First-principles data

compound & symmetry & case & functional & remark & phonon frequency at the scattering resonance [THz] \\
\hline
4H-SiC & P63mc & Ni on Si's site, 4H polytype, hexagonal (h) Si site, charge -1, 3 unpaired electrons & PBEsol (partly with r2SCAN force constants) + T-matrix & not checked against measurements; the defect's scattering is probably a little low; a weak resonance can come from the cell's size; leaves out scattering by the defect's spin or reorientation; from a small supercell, whose images affect the defect strongly & 5.6 \\